Calculated properties

amorphous In-Ga-Zn oxide (In:Ga:Zn = 3:1:1), O atom (bonded to 3 In and 1 Ga; 2.58 Å from the defect) at an O vacancy (charge +2; the missing O was bonded to 4 In; nearest metals In at 2.4 Å, Ga at 2.4 Å, In at 2.6 Å, In at 2.7 Å and In at 2.7 Å); LAK on r²SCAN geometries (remark: such values missed their lab check; a learned potential made the glass; the structure isn't a minimum in HSE06); quadrupole coupling C_Q of ¹⁷O 1.79 MHz
clean Mo(110), H2 adsorbed on a full inhibitor layer of hexanethiol (bound by HexSH → C6H13* + S* + ½ H2; 2.6 per nm²), surface cell area 1.54 nm²; transition-state theory on r²SCAN+rVV10 (remark: this method missed its lab check on layers' densities and losses); log10 of the prefactor of molecular desorption in s⁻¹ (250 °C) 12.3; log10 of the rate constant of molecular desorption in s⁻¹ (150 °C) 12.6; log10 of the rate constant of molecular desorption in s⁻¹ (250 °C) 12.6; log10 of the rate constant of molecular desorption in s⁻¹ (350 °C) 12.6; log10 of the rate constant of molecular desorption in s⁻¹ (450 °C) 12.5
a-InGaZnO (In:Ga:Zn = 4:2:3), O atom (neighbours Zn at 2.04 Å (which has 4 O), In at 2.17 Å (5 O), In at 2.24 Å (5 O), In at 2.26 Å (5 O); 2.33 Å from the defect) at interstitial H (charge 0; as H on metal; nearest metals In at 2.0 Å, In at 2.2 Å, Ga at 2.3 Å, In at 2.5 Å and In at 3.3 Å); r²SCAN (remark: a learned potential made the glass; this form is never the stable one in HSE06); net s spin on the atom (in its PAW sphere) 0.004 electrons; net p spin on the atom (in its PAW sphere) 0.091 electrons
a-InGaZnO (In:Ga:Zn = 2:1:2), In atom (bonded to 5 O; to 6 O without the defect; 2.37 Å from the defect) at an O vacancy holding one H (charge +1; as H on metal; the missing O was bonded to 3 In and 1 Ga; nearest metals Ga at 1.9 Å, In at 2.2 Å, In at 2.4 Å, In at 2.5 Å and Ga at 3.4 Å); r²SCAN (remark: not checked against measurements; a learned potential made the glass; without the cell's charged background, about 0.2 eV higher per unit of positive charge; with the core hole its sign may differ); initial-state In 1s binding-energy shift (relative to its element's mean in the defect-free film) -0.03 eV; initial-state In 1s binding-energy shift (relative to the same atom without the defect) 0.48 eV
hydroxyl-covered hexagonal La2O3(0001) bearing 10.0 OH groups per square nanometer, C atom (in C2H5S; bonded to 2 H, C and S) of the adsorbed product of the step OH* + EtSH → SEt* + H2O, coverage = 0.83/nm2; HSE06 ΔSCF on r²SCAN+rVV10 geometries (remark: its lab check passed, but had no case like this; one of several forms of this termination; the surface is metastable, as it has a lower form; the product may have lower forms; a little less sure, as it converged slowly); core-level C 1s binding energy (from the vacuum level of the adsorbate-free surface, calibrated to one measured line) 289.34 eV
an O vacancy with added 2 H near the interface of amorphous Al2O3 on amorphous InGaZnO4, 0.2 Å into the amorphous InGaZnO4 from interface 1; r²SCAN (remark: one site in one model; a lower structure may be missing; the passivant doesn't stay bonded at the defect; an unsure charge correction; its depth differs with its charge; includes a wider rearrangement of the stack; not checked against measurements); binding energy (positive if bound) relative to 2 separate atoms of interstitial H 4.7 Å into the amorphous InGaZnO4 (Fermi level at the VBM of amorphous InGaZnO4) -1.42 eV; binding energy (positive if bound) relative to 2 separate atoms of interstitial H 4.7 Å into the amorphous InGaZnO4 (Fermi level at mid-gap of amorphous InGaZnO4) -1.42 eV
gas-phase dissociative ionization e⁻ + SnMe3(GeH3) → SnMe3 + GeH3⁺ + 2 e⁻; r²SCAN-D4//ωB97X-D3(BJ) (remark: not checked against measurements); thermochemical threshold energy at 0 K 10.79 eV
amorphous In-Ga-Zn oxide (In:Ga:Zn = 1:3:2), Zn atom (neighbours O at 2.02, 2.08, 2.19 and 2.40 Å; H at 1.58 Å; nearest metal Zn at 2.81 Å; 1.58 Å from the defect) at interstitial H (charge -1; as H on metal; nearest metals Zn at 1.6 Å, Ga at 2.2 Å, Zn at 2.7 Å, Ga at 2.9 Å and In at 3.0 Å); HSE06 ΔSCF on r²SCAN geometries (remark: not checked against measurements; a learned potential made the glass; usually not the lowest form at this charge; without the cell's charged background, about 0.2 eV higher per unit of positive charge); core-level Zn 2p binding-energy shift (relative to its element's mean in the defect-free film) -0.33 eV
bilayer of α-In2Se3-type In2S3 (fourfold side down) in AbBcA BcCaB stacking, stacking order: bottom → top, anions: uppercase; r²SCAN+rVV10 (remark: rough, as the gap is nearly or fully closed; a layer's own planes slip at some shifts, so it may keep its form only by symmetry); interlayer spacing between the facing atomic planes 2.986 Å; interlayer shear mode of rigid layers 15.0 cm-1; interlayer breathing mode of rigid layers 24.6 cm-1
organosilicate glass (SiCOH) with one methyl group to each Si (modelled as Si22C22O33H66), reaction Si-O + NH3 → Si-NH2 + H-O of one molecule with one Si-O bond, at one 1.63 Å bond picked as typical, with the attacked Si bonded to 3 O and 1 C, and the leaving O to 2 Si at an angle of 148° to the bond, before the molecule comes; r²SCAN+rVV10 (remark: the glass is a bond-switching model); Bader charge of the attacked Si 3.15 e; Bader charge of the leaving O -1.65 e
RuCp2 adsorbed on α-cristobalite SiO2(101) with 2.4 OSiMe3 and 2.4 OH per nm², coverage 0.61 per nm², intact; CCSD(T)-corrected RPA+rSE//r²SCAN+rVV10 (remark: not checked against measurements; one of several forms of this termination); adsorption energy (negative if bound) -0.47 eV
a-InGaZnO (In:Ga:Zn = 1:3:6), Zn atom (bonded to 5 O at 1.93 to 2.20 Å), quenched sample no. 1, free of defects; r²SCAN with semicore states (remark: such values missed their lab check; a learned potential made the glass); quadrupole coupling C_Q of ⁶⁷Zn -13.2 MHz
zinc interstitial in amorphous Al3O3N, charge q = +1, E_F − E_VBM = E_g/2, mean of the per-cell minimum-energy sites; r²SCAN (remark: not checked against measurements; a learned potential made the glass; the glass settled further in some cells); solution energy (against bulk Zn) 2.20 eV; solution energy (against a free Zn atom) 0.73 eV
Cu in #225, [001] step on the (110) surface, unreconstructed, monatomic height; LDA on rescaled PBEsol geometries (remark: the same calculation in r2SCAN+rVV10 missed its lab check; not converged with the slab's thickness or the k-mesh; sensitive to numerical error, as the lowest step costs so little); ratio of step energies (this one's per length to that of the step along [1-10]) 20.29
a 3-atom Pt cluster on Ru(0001), lowest form found, unreacted with the surface; r²SCAN+rVV10 (remark: this method missed its lab check); binding energy per atom against isolated adatoms (positive if bound) 0.28 eV; energy to detach one atom as an isolated adatom 0.60 eV; energy per atom relative to the bulk metal 0.25 eV; binding energy per atom against free atoms (positive if bound) 5.86 eV
substrate-free (001) film of beta-Ga2O3 (C2/m) made up of 6 cationic layers, indexing cell 12.2 × 3.0 × 5.8 Å, biaxial strain: +2%, adsorbates: none; r²SCAN+rVV10 (remark: this method missed its lab check); change from the bulk in the spacing between cation layers 1 and 2 (counted from the surface, mean of both faces) 14.1 %; change from the bulk in the spacing between cation layers 2 and 3 (counted from the surface, mean of both faces) -0.1 %; change from the bulk in the spacing between cation layers 3 and 4 (counted from the surface, mean of both faces) -0.2 %
amorphous Al2O3 with 7.2 OH per nm², reaction MoCl5 → MoCl4* + Cl* at a full inhibitor layer of iodoethane (bound by EtI + H* → C2H5* + HI; 4.5 per nm²), less one molecule per cell,, 1.11 nm² cell; HSE06-D3(BJ)//r²SCAN+rVV10 (remark: not checked against measurements; a product has no bond to the surface, and might desorb; a surface atom is drawn up, over an unknown barrier; one patch of a glass that a learned potential made; other bonds change too; the slab has a lower form); reaction energy (from the separated reactants to the adsorbed products) -2.23 eV
adsorbate-free GaN(10-10), etch step *NH + HBr(g) → Br (on 1 Ga) + *NH-H (HBr splitting its H-Br bond; once the site has reacted with 1 HBr), cell area 0.99 nm²; r²SCAN+rVV10 (remark: not checked against measurements); adsorption energy before reaction (negative if bound) -0.54 eV; reaction energy (from the separated reactants to the product) -1.75 eV
amorphous form of InGaZnO4, O atom (bonded to 1 In, 2 Ga and 1 Zn; 2.47 Å from the defect) at an O vacancy holding one H (charge -1; as H on metal; the missing O was bonded to 1 In, 1 Ga and 1 Zn; nearest metals In at 1.5 Å, Ga at 1.6 Å, Ga at 2.6 Å, Ga at 3.5 Å and Ga at 3.6 Å); LAK on r²SCAN geometries (remark: such values missed their lab check; a learned potential made the glass; the structure isn't a minimum in HSE06; metals trap two of the electrons, and in HSE06 such forms are almost never as stable as charge +1); quadrupole coupling C_Q of ¹⁷O 1.84 MHz
gas-phase reaction Al(CH3CH(CH3)O)(CH3)2 + cyclo[OSiH2OSiH2OSiH2OSiH2] → Al(OSiH2OSiH2OSiH2OSiH2CH3)(CH3CH(CH3)O)(CH3), second reactant: a molecular model of a siloxane ring of four Si; surface modeled: silica; PBE0-D3(BJ)//ωB97X-D3(BJ) (remark: not checked against measurements; the new group bends back onto the metal, which a surface may not allow); reaction enthalpy at 298 K -140.5 kJ/mol
a-Si3N4 with an areal density of 4.3 per nm² for NH2 and 4.3 per nm² for NH, tetrakis(ethylmethylamido)hafnium adsorbed on a full inhibitor layer of acetylacetone (enol) (bound by Hacac + NH2* → C5H7O2* + NH3; 3.4 per nm²), less one molecule per cell,, 10 Pa gas pressure, 1.16 nm² cell; transition-state theory on optB88-vdW//r²SCAN+rVV10 (remark: not checked against measurements; crowded by its periodic images; one patch of a glass that a learned potential made; the slab has a lower form; with estimated vibrations); log10 of the equilibrium fractional coverage by the intact molecule, ignoring reactions (250 °C) -4.6
Ta2OsB2 in #128, cell and coordinates from the r²SCAN meta-GGA; r²SCAN; product ρλ of resistivity and mean free path (constant mean free path, along a) 18.4 ×10⁻¹⁶ Ω m²; product ρλ of resistivity and mean free path (constant mean free path, along c) 16.2 ×10⁻¹⁶ Ω m²; product ρλ of resistivity and mean free path (constant mean free path, from the conductivity's mean over directions) 17.6 ×10⁻¹⁶ Ω m²
zinc-blende AlAs in F-43m, interstitial C; r²SCAN (remark: the spin is unsure; a lower state may be missing); unpaired electrons (charge +1) 1; unpaired electrons (charge 0) 2; unpaired electrons (charge -1) 1; unpaired electrons (charge -2) 0.0; local moment on the C atom (charge +1, in its PAW sphere) 0.38 μB; local moment on the C atom (charge 0, in its PAW sphere) 0.47 μB
an isolated pair of neutral Si and Co atoms, lowest electronic state found, relative to the separate atoms; scalar-relativistic PBE0 (remark: not checked against measurements); interaction energy (0.2 Å apart) 7234.9 eV; interaction energy (0.25 Å apart) 4609.5 eV; interaction energy (0.3 Å apart) 3010.2 eV; interaction energy (0.35 Å apart) 2034.1 eV; interaction energy (0.4 Å apart) 1422.7 eV; interaction energy (0.45 Å apart) 1021.2 eV